Simulation summary

1. 2H-molybdenum diselenide, Ag_Mo: HSE06 d_min(Ag–Se), q = -2 2.55 Å, distance of the Ag atom from the lattice site, charge -2 0.36 Å